First-principles data

Task: estimate the r2SCAN+rVV10 result for Ga₂HgGeAs₄ (I4̄2m).
Answer: shear modulus 39 GPa and Young's modulus 99 GPa